First-principles data

| Crystal | System | Theory | Remark | Result |
|---|---|---|---|---|
| gas-phase reaction GaH2I → GaHI + H | - | a collision-limit estimate on CCSD(T)//PBE0-D3(BJ) | not checked against measurements | log10 of an upper bound on the high-pressure rate constant in s⁻¹ (200 °C) -19.1; log10 of an upper bound on the high-pressure rate constant in s⁻¹ (300 °C) -12.8; log10 of an upper bound on the high-pressure rate constant in s⁻¹ (400 °C) -8.4 |
| gas-phase reaction Sn(NMe2)3(OH) → Sn(NMe2)3 + OH | - | a collision-limit estimate on ωB97M-V//PBE0-D3(BJ) | not checked against measurements | log10 of an upper bound on the high-pressure rate constant in s⁻¹ (200 °C) -22.8; log10 of an upper bound on the high-pressure rate constant in s⁻¹ (300 °C) -15.8; log10 of an upper bound on the high-pressure rate constant in s⁻¹ (400 °C) -10.9 |
| gas-phase reaction GaMe2(SiMe3) → GaMe2 + SiMe3 | - | a collision-limit estimate on ωB97M-V//PBE0-D3(BJ) | not checked against measurements | log10 of an upper bound on the high-pressure rate constant in s⁻¹ (200 °C) -13.9; log10 of an upper bound on the high-pressure rate constant in s⁻¹ (300 °C) -8.3; log10 of an upper bound on the high-pressure rate constant in s⁻¹ (400 °C) -4.4 |
| gas-phase reaction GaCl2(NEt2) → GaCl2 + NEt2 | - | a collision-limit estimate on ωB97M(2)//PBE0-D3(BJ) | not checked against measurements | log10 of an upper bound on the high-pressure rate constant in s⁻¹ (200 °C) -15.3; log10 of an upper bound on the high-pressure rate constant in s⁻¹ (300 °C) -9.1; log10 of an upper bound on the high-pressure rate constant in s⁻¹ (400 °C) -4.8 |
| gas-phase reaction GaEt3(SMe2) → GaEt3 + Me2S | - | a collision-limit estimate on ωB97M-V//PBE0-D3(BJ) | not checked against measurements | log10 of an upper bound on the high-pressure rate constant in s⁻¹ (200 °C) 12.1 |
| gas-phase reaction BH2(NH2) → BH2 + NH2 | - | a collision-limit estimate on ωB97M-V//PBE0-D3(BJ) | not checked against measurements | log10 of an upper bound on the high-pressure rate constant in s⁻¹ (200 °C) -47.6; log10 of an upper bound on the high-pressure rate constant in s⁻¹ (300 °C) -36.1; log10 of an upper bound on the high-pressure rate constant in s⁻¹ (400 °C) -27.9 |
| gas-phase reaction Ca(acac)2 → Ca(acac) + acac | acac: acetylacetonato | a collision-limit estimate on PBE0-D3(BJ) | not checked against measurements | log10 of an upper bound on the high-pressure rate constant in s⁻¹ (200 °C) -35.0; log10 of an upper bound on the high-pressure rate constant in s⁻¹ (300 °C) -25.3; log10 of an upper bound on the high-pressure rate constant in s⁻¹ (400 °C) -18.5 |
| gas-phase reaction Se(iBu)2 → Se(iBu) + iBu | - | a collision-limit estimate on PBE0-D3(BJ) | not checked against measurements | log10 of an upper bound on the high-pressure rate constant in s⁻¹ (200 °C) -8.6; log10 of an upper bound on the high-pressure rate constant in s⁻¹ (300 °C) -3.5; log10 of an upper bound on the high-pressure rate constant in s⁻¹ (400 °C) 0.2 |
| gas-phase reaction TaCl5(CO) → TaCl5 + CO | - | a collision-limit estimate on ωB97M-V//PBE0-D3(BJ) | not checked against measurements; at the collision or kT/h limit | log10 of an upper bound on the high-pressure rate constant in s⁻¹ (200 °C) 13.0 |
| the gas-phase reaction GaMe2(hmds) → GaMe2 + hmds | hmds: bis(trimethylsilyl)amido | a collision-limit estimate on r2SCAN-D4//PBE0-D3(BJ) | not checked against measurements | log10 of an upper bound on the high-pressure rate constant in s⁻¹ (200 °C) -20.8; log10 of an upper bound on the high-pressure rate constant in s⁻¹ (300 °C) -13.6; log10 of an upper bound on the high-pressure rate constant in s⁻¹ (400 °C) -8.5 |
| the gas-phase reaction AuMe3(NH3) → AuMe3 + NH3 | - | a collision-limit estimate on CCSD(T)//PBE0-D3(BJ) | not checked against measurements | log10 of an upper bound on the high-pressure rate constant in s⁻¹ (200 °C) 5.6; log10 of an upper bound on the high-pressure rate constant in s⁻¹ (300 °C) 7.7; log10 of an upper bound on the high-pressure rate constant in s⁻¹ (400 °C) 9.1 |
| gas-phase reaction AuMe(C2H4) → AuMe + C2H4 | - | a collision-limit estimate on PBE0-D3(BJ) | not checked against measurements | log10 of an upper bound on the high-pressure rate constant in s⁻¹ (200 °C) 3.9; log10 of an upper bound on the high-pressure rate constant in s⁻¹ (300 °C) 6.1; log10 of an upper bound on the high-pressure rate constant in s⁻¹ (400 °C) 7.7 |
| gas-phase reaction BH2(NHtBu) → BH2 + NHtBu | - | a collision-limit estimate on PBE0-D3(BJ) | not checked against measurements | log10 of an upper bound on the high-pressure rate constant in s⁻¹ (200 °C) -42.5; log10 of an upper bound on the high-pressure rate constant in s⁻¹ (300 °C) -31.6; log10 of an upper bound on the high-pressure rate constant in s⁻¹ (400 °C) -24.0 |
| gas-phase reaction TiFCl3 → TiCl3 + F | - | a collision-limit estimate on CCSD(T)//PBE0-D3(BJ) | not checked against measurements | log10 of an upper bound on the high-pressure rate constant in s⁻¹ (200 °C) -41.3; log10 of an upper bound on the high-pressure rate constant in s⁻¹ (300 °C) -31.1; log10 of an upper bound on the high-pressure rate constant in s⁻¹ (400 °C) -24.0 |
| gas-phase reaction Ga(iPr-fmd) → Ga + iPr-fmd | iPr-fmd: N,N'-diisopropylformamidinato | a collision-limit estimate on CCSD(T)//PBE0-D3(BJ) | not checked against measurements | log10 of an upper bound on the high-pressure rate constant in s⁻¹ (200 °C) -22.1; log10 of an upper bound on the high-pressure rate constant in s⁻¹ (300 °C) -15.3; log10 of an upper bound on the high-pressure rate constant in s⁻¹ (400 °C) -10.4 |
| gas-phase reaction HfCpCl3 → HfCpCl2 + Cl | - | a collision-limit estimate on ωB97M-V//PBE0-D3(BJ) | not checked against measurements | log10 of an upper bound on the high-pressure rate constant in s⁻¹ (200 °C) -36.0; log10 of an upper bound on the high-pressure rate constant in s⁻¹ (300 °C) -26.6; log10 of an upper bound on the high-pressure rate constant in s⁻¹ (400 °C) -20.0 |